The (11-20) surface of NaLiBe2P2 in P-3m1 (5.5 Å film) was studied in DFT-LDA, where its electron affinity χ equals 3.60 eV. A 2D form of SnGeIn4Te8 in C2/m (N = 2 layers) was studied in HISS (remark: doubtful: this k-mesh is coarse for a metal), where its electron affinity χ equals 4.96 eV. MgPb3S3Se(010) in Cm (d_slab = 4.1 Å) was studied in DFT-LDA, where its electron affinity χ equals 3.13 eV. Within r2SCAN meta-GGA, the (100) surface of Hg2Zn3S4Se in I-4m2 (3.9 Å film) is found to have an electron affinity χ of 3.81 eV. Within DFT-LDA, a sheet of ZnSbI in Cmcm (2 layers) is found to have an electron affinity χ of 4.51 eV. Experiment gives CdTe (F-43m) an electron affinity of 4.28 eV (p-type). The (001) surface of CdTe in Pnma (15.3 Å film) was studied in HSE06 hybrid DFT, where its electron affinity χ equals 3.82 eV. Within rVV10, a sheet of SbSeCl in R-3m (3 layers) (remark: doubtful) is found to have an electron affinity χ of 5.72 eV. Sr2CdSb2(110) in Cmc2_1 (d_slab = 9.1 Å) was studied in DFT (PBEsol), where its electron affinity χ equals 2.35 eV. cesium uranate(100) in I4/mmm (d_slab = 10.9 Å) was studied in PBEsol+U, where its electron affinity χ equals 1.67 eV. ordered In0.4Ga0.6P(100) in I-4m2 (d_slab = 4.0 Å) was studied in DFT (PBEsol), where its electron affinity χ equals 3.86 eV. Within DFT-LDA, a 2D form of ordered GeSe0.5Te0.5 in Pmc2_1 (N = 2 layers) (remark: doubtful: the cells may differ in a second way, such as a distortion that only some of them made, so their differences needn't come from the stated change) is found to have an electron affinity χ of 4.04 eV. Within vdW-DF2, a 2D form of Pt3SeS5 (remark: doubtful) is found to have an electron affinity χ of 4.72 eV. Within vdW-DF3-opt2, Cs4HgP2(11-20) in R-3m (d_slab = 9.2 Å) is found to have an electron affinity χ of 2.49 eV. Within r2SCAN meta-GGA, MgAgCl3(11-20) in R-3 (d_slab = 13.0 Å) is found to have an electron affinity χ of 3.81 eV. The (101) surface of Sr2SbBr in I41/amd (5.8 Å film) was studied in DFT (PBEsol), where its electron affinity χ equals 1.87 eV. The (100) surface of Cd3Zn2Se2Te3 in Imm2 (4.3 Å film) was studied in r2SCAN+rVV10, where its electron affinity χ equals 3.41 eV. Within r2SCAN+D3(BJ), a sheet of Na2ZrCl6 in R-3 (1 layer) is found to have an electron affinity χ of 4.26 eV. A 2D form of Pd3NiSe8 in C2/m (1 layer thick) was studied in r2SCAN+D3(BJ), where its electron affinity χ equals 4.93 eV. A 2D form of GaSeF in Pnnm (1 layer thick) was studied in rev-vdW-DF2, where its electron affinity χ equals 4.81 eV. MgCdSSe(010) in Pmc2_1 (d_slab = 14.4 Å) was studied in HISS, where its electron affinity χ equals 3.89 eV. B3NPAs(010) in Cm (d_slab = 8.9 Å) was studied in HSE06 hybrid DFT, where its electron affinity χ equals 3.97 eV. The (11-20) surface of MgCd4S5 in R3m (4.1 Å film) was studied in EV93, where its electron affinity χ equals 3.20 eV. K2NiF4-type Ba2ZrO4(100) (d_slab = 4.2 Å) was studied in DFT (PBEsol), where its electron affinity χ equals 1.05 eV. Within HSE06+D3, a 2D form of MgPbBr4 in P2/m (N = 2 layers) is found to have an electron affinity χ of 3.37 eV. A (100)-oriented film of BaCdBiF (thickness t ≈ 9 Å (ordered-cell indices)) was studied in AM05, where its electron affinity χ equals 1.90 eV. The Rh_{Co} defect in a sheet of CoAlCl6 (1 in every 4 substituted) was studied in r2SCAN+rVV10, where its electron affinity χ equals 5.46 eV. Within DFT-LDA, BaYAgSe3(110) in Cmcm (d_slab = 4.0 Å) is found to have an electron affinity χ of 3.56 eV. Within HSE06 hybrid DFT, the (100) surface of CaCu2GeS4 in I-42m (11.6 Å film) is found to have an electron affinity χ of 3.43 eV. Within HSE06 hybrid DFT, a sheet of Ag2WSe4 in I-42m (1 layer) is found to have an electron affinity χ of 3.71 eV. Within r2SCAN meta-GGA, the (010) surface of In3SbS6 in P21/m (5.8 Å film) is found to have an electron affinity χ of 4.83 eV. perovskite calcium stannate(100) (d_slab = 8.5 Å) was studied in HSE06 hybrid DFT, where its electron affinity χ equals 4.08 eV. A 2D form of titanium dichloride in Fmm2 (N = 4 layers) was studied in MS1, where its electron affinity χ equals 3.24 eV.